compound, space group, case, method, remark, result
Pt5FeV2, "Cmmm, no. 65", -, DFT (PBEsol), doubtful, lattice constant a 5.385 Å; lattice parameter b 7.696 Å; c 5.403 Å; mass density 16.81 g/cc; ⟨dNN⟩ 2.671 Å
SrBaNa2B2O6, "Cm, no. 8", biaxially strained by +1% in the (100) plane, HSE06 hybrid DFT, -, lattice constant a 9.327 Å; lattice parameter b 5.541 Å; c 6.222 Å; mass density 4.084 g/cc; ⟨dNN⟩ 1.753 Å; minimum first-shell distance around Ba 2.709 Å